RPBE//rev-vdW-DF2 gives the elementary step CH$_{3}$CH(CH$_{3}$)NCCH$_{2}$* → CH$_{3}$C(CH$_{3}$)NCCH$_{2}$* + H* at the Ni/Si-terminated (111) surface of NiSi (remark: not checked against measurements) a reaction energy (each species adsorbed separately) of 0.32 eV.

r2SCAN+rVV10 gives the reaction O-[C3H9Si]* + Mo(NtBu)2(NMe2)2 → O-Mo(NtBu)2(NMe2)* + [C3H9Si]NMe2 (Mo(NtBu)2(NMe2)2 = bis(tert-butylimido)bis(dimethylamido)molybdenum) at a full inhibitor layer of (dimethylamino)trimethylsilane (bound by SiMe3(NMe2) + H* → SiC3H9* + C2H7N; 2.8 per nm²) on amorphous SiO$_{2}$ with 4.1×10¹⁴ OH/cm² (cell footprint 1.45 nm²) (remark: not checked against measurements; one patch of a glass that a learned potential made; the slab has a lower form) a reaction energy (from the separated reactants to the adsorbed products) of 1.22 eV and a reaction energy (from the separated reactants to the separated products) of 0.14 eV.

r2SCAN+rVV10//rev-vdW-DF2 predicts that the reaction NH* → H* + N* on Al-terminated θ-CuAl2(001) (remark: not checked against measurements) has a reaction energy (each species adsorbed separately) of 0.74 eV.

HSE06-D3(BJ)//r2SCAN+rVV10 gives the reaction SiH3* → SiH2* + H* (decomposition of an adsorbed fragment; the group's H moves to a surface Si atom that is three or more bonds from its site, and its Si atom bonds to a surface Si atom that is two bonds from its site) at the two atoms of one dimer (Si-SiH3 and Si-H) on otherwise clean 2×1-reconstructed Si(001) under an in-plane strain of +1.5% (cell cross-section 2.44 nm² parallel to the surface) (remark: not checked against measurements; a bare dimer is flat rather than buckled in some state; on this stretched face a flat dimer may be lower) a reaction energy of -0.59 eV and a reaction energy (to the product, at the best site found) of -0.81 eV.

rev-vdW-DF2 on r2SCAN+rVV10 geometries gives the reaction Si-CH3 + HF → Si-F + CH4 of one molecule with one Si-CH3 bond in hydrogenated amorphous silicon carbide (SiC:H) with 42% H (modelled as Si40C44H60) (at one 1.89 Å bond picked for a low product, with the attacked Si bonded to 4 C, and the leaving C to 3 H and 1 Si at angles of 104°, 109° and 122° to the bond) (remark: the same calculation in r2SCAN+rVV10 missed its lab check on reaction energies; the glass is a bond-switching model) a reaction energy (from the free gas and the empty glass, with the by-product removed to the gas, negative if favourable) of -1.72 eV.

rev-vdW-DF2 predicts that the reaction Cu(hfac)(vtms)* → Cu(vtms)* + hfac* on Cu(111) (hfac: hexafluoroacetylacetonate, vtms: vinyltrimethylsilane, SiC5H12) (remark: this method puts whole depositions too far uphill) has a reaction energy (each species adsorbed separately) of 0.30 eV.

HSE06-D3(BJ)//r2SCAN+rVV10 gives the reaction O-H* + Ru(acac)3 → O-Ru(acac)2* + Hacac (Ru(acac)3 = tris(acetylacetonato)ruthenium) on amorphous Ta$_{2}$O$_{5}$ with 4.7×10¹⁴ OH/cm² (cell footprint 1.27 nm²) (remark: not checked against measurements; one patch of a glass that a learned potential made; the slab has a lower form) a reaction energy (from the separated reactants to the adsorbed products) of -1.71 eV, a reaction energy (from the separated reactants to the separated products) of 0.02 eV and a desorption energy of the gaseous product of 1.73 eV.

rev-vdW-DF2//r2SCAN+rVV10 gives the reaction TaCl5 → TaCl4* + Cl* on bare W(110) (1.13 nm² cell) (remark: not checked against measurements) a reaction energy (from the separated reactants to the adsorbed products, with the surface annealed) of -4.94 eV.

optB88-vdW//rev-vdW-DF2 predicts that Mo(NH$_{2}$)I$_{4}$* → Mo(NH$_{2}$)I$_{3}$* + I* on the Mo/N-terminated β-Mo$_{2}$N(001) surface (remark: this method puts whole depositions too far uphill; the program warned about an electronic state; close to its periodic image, so may depend on the cell's size) has a reaction energy (each species adsorbed separately) of -1.32 eV.

r2SCAN+rVV10 predicts that the reaction MoCl5 → MoCl4* + Cl* at a full inhibitor layer of acetic acid (bound by AcOH + OH* → C2H3O2* + H2O; 5.7 per nm²) on wz-CoO(0001) with 5.7 bridging OH nm⁻², as a model of the native oxide on cobalt (cell footprint 1.40 nm²) (remark: not checked against measurements; a surface atom is drawn up, over an unknown barrier) has a reaction energy (from the separated reactants to the adsorbed products) of -1.08 eV.

RPBE//r2SCAN+rVV10 predicts that the etch step (*Ge)(*GeH)(*Si)SiH + H2O2(g) → (*Ge)(*GeH)SiH(OH) + *Si(OH) (H2O2 breaking the Si-Si back bond) on Si0.5Ge0.5(100)-(2×1), with one H on each dimer atom (at the Si that starts bonded to H at 1.49, Si at 2.36, Ge at 2.40 and Ge at 2.45 Å, whose 2.36 Å bond breaks, 1.22 nm² cell) (remark: not checked against measurements; one random arrangement of the alloy) has a reaction energy (from the separated reactants to the product) of -3.30 eV.

rev-vdW-DF2 gives the reaction NiCp2* → Ni(cyclo[CCHCHCHCH])(Cp)* + H* on Ni(111) (remark: this method puts whole depositions too far uphill) a reaction energy (each species adsorbed separately) of -1.88 eV.

r2SCAN+rVV10 gives the reaction Si-CH3 + HBr → Si-Br + CH4 of one molecule with one Si-CH3 bond in organosilicate glass (SiCOH) with CH3/Si = 2/3 (Si$_{27}$C$_{18}$O$_{45}$H$_{54}$ model) (at a typical Si–C linkage of 1.85 Å, target Si bonded to 3 O and 1 C, leaving C to 3 H and 1 Si, with Si–C–X angles of 108°, 112° and 113°) (remark: this method missed its lab check on reaction energies; the glass is a bond-switching model) a reaction energy (from the free gas and the empty glass, with the by-product removed to the gas, negative if favourable) of -1.01 eV.

RPBE//rev-vdW-DF2 gives the reaction NH2* → NH* + H* on Mo(111) (remark: not checked against measurements) a reaction energy (each species adsorbed separately) of -0.03 eV.

r2SCAN+rVV10//rev-vdW-DF2 predicts that I atom transfer from adsorbed SiBrI to the Si-terminated Mo$_{3}$Si(110) surface, leaving SiBr* (remark: not checked against measurements) has a reaction energy (each species adsorbed separately) of -0.20 eV.

optB88-vdW//rev-vdW-DF2 gives the reaction CN* → C* + N* on Ir(111) (remark: not checked against measurements) a reaction energy (each species adsorbed separately) of -0.37 eV.